At the ωB97M-V/SMD//B3LYP-D4 with no outer waters level, [V(C6H4O2)(H2O)4]⁺ dissolved in water (octahedral, triplet, ligand bound by 2 phenolic O; ligand, in any protonation state: catecholate) shows a V–O (ligand phenolic) Wiberg bond order of 0.64, a min. V–O(aqua) Wiberg bond order (WBO) of 0.27 and a highest Wiberg bond index (WBI) between V and a coordinated water molecule of 0.33.